Simulation summary

hexagonal Ru (elemental ruthenium) (space group P6<sub>3</sub>/mmc), exchange of a solute Sn atom with a neighboring Ru vacancy, d = 2.64 Å, Δ(x, y, z) = (0.33, 0.67, 0.5) in fractional coordinates by PBEsol + a wind-force scattering model (remark: the same calculation in r2SCAN missed its lab check; its sign is often wrong in transition metals) → electromigration wind-force coefficient K, Z*<sub>wind</sub> × ρ, with j parallel to the jump vector (negative = force in the direction of electron flow) 92 μΩ-cm
low-density a-InGaZnO<sub>4</sub> (ρ = 4.75 g/cm³), H atom (neighbours In at 1.72 Å (which has 4 O); nearest O at 2.83 and 2.94 Å) at interstitial H (charge -1; as H on metal; nearest metals In at 1.7 Å, Zn at 3.2 Å, Ga at 3.4 Å, Ga at 3.7 Å and Zn at 3.8 Å) by LAK on r²SCAN geometries (remark: such values missed their lab check, which had only other elements; a learned potential made the glass; usually not the lowest form at this charge) → electric quadrupole coupling constant C_Q of the ²H nucleus 0.063 MHz, η<sub>Q</sub> 0.06
methylated amorphous SiO2 (a model of SiOCH), with 2.8 Si-CH3 and 1.4 OH per nm², reaction C8H18O3P* + H2 → OctPO3H2 + H* at a full inhibitor layer of octylphosphonic acid (bound by OctPO3H2 + OH* → PC8H18O3* + H2O; 0.7 per nm²), 1.45 nm² cell, gas at 10 Pa by transition-state theory on ωB97M-V//r²SCAN+rVV10 (remark: r2SCAN+rVV10 missed its lab check on layers' densities and losses; crowded by its periodic images; one patch of a glass that a learned potential made; the slab may have a lower form) → log10 of the net rate per site in s⁻¹ at 150 °C, for this reaction in the absence of competing ones -16.4, log10 of the net rate per site in s⁻¹ at 250 °C, for this reaction in the absence of competing ones -12.8, log10 of the net rate per site in s⁻¹ at 350 °C, for this reaction in the absence of competing ones -10.3, log10 of the net rate per site in s⁻¹ at 450 °C, for this reaction in the absence of competing ones -8.4
Rh(111) surface with adsorbed Rh(cyclo[C(CHCH<sub>3</sub>)CHCHCHCH])(CO)<sub>2</sub> by optB88-vdW//rev-vdW-DF2 (remark: the same calculation in rev-vdW-DF2 missed its lab check; a ligand is bound by another atom than usual; some starts fell apart, so it may be short-lived) → formation energy (reference phases: Rh(s), CH<sub>4</sub>(g), H<sub>2</sub>O(g), H<sub>2</sub>(g)) 7.53 eV
hydroxylated monoclinic HfO2(-111), with 2.3 terminal OH and 2.3 bridging OH per nm², reaction O-H* + SiMe3(OMe) → O-SiMe3* + MeOH (first ligand exchange), 1.31 nm² cell by HSE06-D3(BJ)//r²SCAN+rVV10 (remark: not checked against measurements) → E<sub>ads</sub> of the unreacted molecule (negative = bound) -1.41 eV, reaction energy with both reactants and products at infinite separation -0.16 eV, E<sub>rxn</sub> at the most stable site found (separated products vs. separated reactants) -0.70 eV, reaction energy ΔE, separated reactants → adsorbed products (before desorption) -1.25 eV, E<sub>des</sub> of the gaseous product 1.09 eV
amorphous GeS<sub>2</sub> network, reaction Ge-S + H2O → Ge-OH + H-S of one molecule with one Ge-S bond, scission of a representative 2.26 Å bond, with 4 S around the attacked germanium and 2 Ge subtending 82° at the leaving sulfur by transition-state theory on r²SCAN+rVV10 (remark: not checked against measurements; a learned potential made the glass; may be several orders of magnitude too high; no tunnelling or back reaction) → log10 of the first-order rate constant in s⁻¹ at 25 °C for a molecule adjacent to the bond -1.6, log10(r/s⁻¹) for the per-bond rate r at 25 °C and an equilibrium gas pressure of 1 bar -8.7
porous organosilicate glass (SiCOH) with two methyl groups to three Si (modelled as Si27C18O45H54), reaction Si-CH3 + HF → Si-F + CH4 of one molecule with one Si-CH3 bond, at one 1.84 Å bond picked as typical, with the attacked Si bonded to 3 O and 1 C, and the leaving C to 3 H and 1 Si at angles of 111°, 111° and 111° to the bond by rev-vdW-DF2 on r²SCAN+rVV10 geometries (remark: not checked against measurements; the glass is a bond-switching model) → ΔE(free molecule + empty glass → pre-reaction complex) -0.18 eV
gaseous PhPO3H2, name: phenylphosphonic acid by ωB97M-V//ωB97X-D3(BJ) (remark: not checked against measurements; the ion is at best metastable) → EA_ad -0.07 eV, anion VDE 0.34 eV
TiO<sub>2</sub> (anatase, 8 f.u.) with Al on 1 of the Ti sites and 1 Li in interstitial positions, lowest-energy configuration found, relaxed to zero stress, space group P222, parent anatase axes with a ≤ b, single domain at 0 K and constant strain by r²SCAN+rVV10 with PBEsol's Born charges and ε∞ (remark: this method missed its lab check) → large-signal ε<sub>r</sub> (E ∥ b, ±1 MV/cm) 55.4, field-induced polarization along b at 1 MV/cm 4.82 μC/cm², stored energy density U under an electric field of 1 MV/cm along b 2.40 J/cm³
wurtzite AlN doped with 16.7% La on the cation sites, (0001) layer biaxially strained by +3%, one quasi-random Al<sub>40</sub>La<sub>8</sub>N<sub>48</sub> structure, one polar domain by LDA (remark: not checked against measurements) → piezoelectric stress constant e33 1.94 C/m², piezoelectric stress constant e31 -0.53 C/m², piezoelectric stress constant e15 -0.42 C/m², clamped-film piezoelectric coefficient e<sub>31</sub>,f -1.33 C/m²
cubic RuSi (ruthenium monosilicide) (space group Pm-3m), silicon self-interstitial by GGA-PBEsol (remark: the same calculation in r2SCAN missed its lab check on diffusion in compounds; a lower path may exist) → diffusion energy barrier 0.28 eV, activation enthalpy of diffusion, ΔH<sub>f</sub> + ΔH<sub>m</sub>, at stoichiometry and 300 °C 6.67 eV
indium zinc oxide (amorphous, 1 In per 3 Zn), O atom (neighbours Zn at 1.94 Å (which has 4 O), Zn at 1.98 Å (4 O), Zn at 2.08 Å (4 O), In at 2.13 Å (3 O); 4.25 Å from the defect) at an O vacancy holding one H (charge 0; as H on metal; the missing O was bonded to 2 In and 2 Zn; nearest metals Zn at 2.0 Å, In at 2.1 Å, In at 2.4 Å, Zn at 3.0 Å and Zn at 3.1 Å) by r²SCAN (remark: not checked against measurements; a learned potential made the glass; this form is never the stable one in HSE06) → ¹⁷O a<sub>iso</sub> -37.9 MHz, ¹⁷O HFC tensor principal value of least magnitude -25.6 MHz, intermediate-magnitude principal value of the ¹⁷O hyperfine tensor -25.9 MHz, largest-magnitude principal value of the ¹⁷O hyperfine tensor -62.3 MHz
elementary step CH<sub>3</sub>NH<sub>2</sub>* + * → CH<sub>3</sub>* + NH<sub>2</sub>* on tetragonal WSi<sub>2</sub>(112) with Si termination by RPBE//rev-vdW-DF2 → activation energy from the adsorbed reactant 1.66 eV, apparent activation barrier, referenced to the gas-phase reactant 0.91 eV
abstraction reaction SiHCl<sub>3</sub> + NH<sub>2</sub> → SiCl<sub>3</sub> + NH<sub>3</sub> in the gas phase by transition-state theory with Eckart tunneling on ωB97M-V//ωB97X-D3(BJ) → log10(k<sub>∞</sub>/k<sub>coll</sub>) at 100 °C -5.5, log10(k<sub>∞</sub>/k<sub>coll</sub>) at 200 °C -5.1, log10(k<sub>∞</sub>/k<sub>coll</sub>) at 300 °C -4.8, log10(k<sub>∞</sub>/k<sub>coll</sub>) at 400 °C -4.6
amorphous 5:1:6 indium-gallium-zinc oxide, O atom (bonded to 2 In and 2 Zn; 3.09 Å from the defect) at an O vacancy (charge 0; the missing O was bonded to 2 In and 2 Zn; nearest metals In at 1.4 Å, Zn at 2.2 Å, Zn at 2.6 Å, Zn at 2.6 Å and In at 2.7 Å) by r²SCAN (remark: such values missed their lab check; a learned potential made the glass) → ¹⁷O NMR quadrupolar coupling parameter C_Q 2.83 MHz, η<sub>Q</sub> 0.32
splitting of chemisorbed CH<sub>2</sub>CHCHC into adsorbed CHCHCHC and a hydrogen adatom on Si-terminated C54-type TiSi<sub>2</sub>(111) by harmonic transition-state theory on RPBE//rev-vdW-DF2 (remark: the surface itself rearranges) → log10 k<sub>fwd</sub> (s⁻¹) at 200 °C 4.5, log10 k<sub>fwd</sub> (s⁻¹) at 300 °C 6.0, log10 k<sub>fwd</sub> (s⁻¹) at 400 °C 7.2, log10 of the reverse rate constant in s⁻¹ at 300 °C, per site at unit coverages 7.7
Bi/1H-MoSe<sub>2</sub> free-standing monolayer with one Se2 double vacancy, both Se atoms of a column removed (one Bi atom) by rev-vdW-DF2 on r²SCAN+rVV10 geometries (remark: the same calculation in r2SCAN+rVV10 missed its lab check) → binding energy at the most stable site, relative to the free atom (positive = bound) 2.77 eV, E<sub>TS</sub> (through-sheet penetration, free atom = 0) -0.23 eV, energy at the most stable site relative to an adatom on the pristine sheet -2.38 eV, transition-state energy for passing through the sheet, relative to an adatom on the pristine sheet 0.17 eV
gaseous CH3CN, 10 Pa in 100 Pa N<sub>2</sub> by unimolecular rate theory on ωB97M-V//PBE0-D3(BJ) (remark: this method missed its lab check on main-group rates; faster routes may be missing) → log10 of the upper-bound overall first-order rate of one-step unimolecular decomposition in s⁻¹ at 100 °C -40.4, log10 of the upper-bound overall first-order rate of one-step unimolecular decomposition in s⁻¹ at 200 °C -28.7, log10 of the upper-bound overall first-order rate of one-step unimolecular decomposition in s⁻¹ at 300 °C -21.2, log10 of the upper-bound overall first-order rate of one-step unimolecular decomposition in s⁻¹ at 400 °C -16.0
interstitial Y impurity in hydrogenated silicon nitride dielectric (amorphous SiN:H, [H] = 20 at.%), charge state 0, averaged over the lowest-energy site in each cell by PBEsol on r²SCAN geometries (remark: not checked against measurements; the glass is a bond-switching model; the guest binds to a flaw of the glass in some cells) → dissolution energy relative to bulk Y -0.90 eV, solution energy (atomic Y reference) -5.51 eV
clean Cu(111), reaction SiH(NMe2)3 → Si(NMe2)3* + H* (SiH(NMe2)3 = tris(dimethylamino)silane), supercell area of 0.88 nm² by r²SCAN+rVV10 (remark: this method missed its lab check on barriers) → activation energy E<sub>a</sub> referenced to the adsorbed state 0.16 eV, energy of the transition state with respect to the separated reactants -0.99 eV
thermal ALD of molybdenum on Mo(110) with Mo(CO)6 as the precursor, followed by O2 and then CH3OH, doses: 10 Pa for 2 s then 100 Pa for 10 s then 100 Pa for 10 s, with 5 s purges by a mean-field microkinetic model on rev-vdW-DF2 (worse than guessing on published processes) (remark: this model missed its lab check; the model has no sink for the precursor's carbon, so any that stays limits growth; saturation is unsure, as dense layers rebuild the surface; unlimited, CVD-like growth from an endless supply of gas, with solid C favoured; the precursor alone deposits more if its residues can form a compound) → net Mo gain per ALD cycle at a substrate temperature of 300 °C 12000 atoms/nm²
gaseous Hf(NMe2)4, name: tetrakis(dimethylamido)hafnium (TDMAH) by r²SCAN-D4//ωB97X-D3(BJ) (remark: not checked against measurements) → VIE 6.70 eV, adiabatic ionisation energy 6.57 eV
gas-phase silylation reaction SiH<sub>3</sub>Cl + SiH<sub>4</sub> → Si<sub>2</sub>H<sub>6</sub> + HCl by transition-state theory with Eckart tunneling on PW6B95-D3(BJ)//ωB97X-D3(BJ) (remark: not checked against measurements) → base-10 logarithm of the limiting high-pressure rate constant k<sub>∞</sub> in cm³ molecule⁻¹ s⁻¹ at 100 °C -44.9, base-10 logarithm of the limiting high-pressure rate constant k<sub>∞</sub> in cm³ molecule⁻¹ s⁻¹ at 200 °C -38.0, base-10 logarithm of the limiting high-pressure rate constant k<sub>∞</sub> in cm³ molecule⁻¹ s⁻¹ at 300 °C -33.4, base-10 logarithm of the limiting high-pressure rate constant k<sub>∞</sub> in cm³ molecule⁻¹ s⁻¹ at 400 °C -30.1
gaseous Ir(CO)4, name: tetracarbonyliridium by binary-encounter-Bethe (BEB) theory on Hartree-Fock orbitals with an ωB97M-V threshold (remark: not checked against measurements; Hartree-Fock's electronic state may differ from DFT's) → maximum of the total ionization cross section σ<sub>ion</sub>(E) for electron collisions 14.9 Å², electron energy at which the ionization cross section peaks 92 eV